First-principles data

- ordered Sn0.5Ge0.5O (Cmc2_1, No. 36), P = 1.5 GPa: rev-vdW-DF2 CBM effective mass 0.37 m_0
- Ba3HfTi2O9 (Pmm2): DFT-r2SCAN CBM effective mass 0.88 m_0
- VTaO5 (Pmm2, No. 25): GLLB-SC CBM effective mass 2.59 m_0
- valentinite (Sb2O3): DFT-PBEsol CBM effective mass 0.52 m_0
- zinc-blende AlP (F-43m, No. 216): DFT-r2SCAN CBM effective mass 0.32 m_0
- B1 LiCl, +4.5% (110) biaxial strain: PBE+D4 CBM effective mass 0.46 m_0
- AgKBr2 (P-3m1, No. 164): DFT-PBEsol CBM effective mass 0.29 m_0
- Sn3SiO8 (C2/m), +0.5% biaxial strain in the (001) plane: DFT-PBEsol CBM effective mass 0.22 m_0
- AlBi2ScO6 (R3, No. 146): BLYP CBM effective mass 0.58 m_0
- arsenopyrite (FeAsS), -1.5% (100) biaxial strain: DFT (LDA) (remark: doubtful) CBM effective mass 2.62 m_0
- ScNa3F2Br4 (I4/mmm, No. 139): DFT-PBE (remark: doubtful) CBM effective mass 2.81 m_0
- ordered Sc0.5Al0.5N (P3m1, No. 156), P = 20 GPa: DFT-PBEsol CBM effective mass 0.47 m_0
- HfGeSi4N8 (F-43m, No. 216): GFN1-xTB (tight binding) CBM effective mass 0.41 m_0
- TiAlSnLaO6 (F-43m, No. 216): DFT-r2SCAN CBM effective mass 1.51 m_0
- GeSi5 (P3m1, No. 156), (0001)-plane biaxial strain: +2%, cell clamped out of plane: DFT-PBE (remark: doubtful) CBM effective mass 0.31 m_0
- ordered Ta0.25Nb0.75N (C2, No. 5): DFT (LDA) (remark: doubtful: the k-points may have missed a band edge, or a crossing of bands) CBM effective mass 0.48 m_0